{"formula": "La2MgSn8", "sg": "P4/mmm, tetragonal", "xc": "r2SCAN", "number of electrons in occupied 5p states per Sn atom": 2.5, "occupied Sn 5p band center relative to the Fermi level [eV]": -2.66}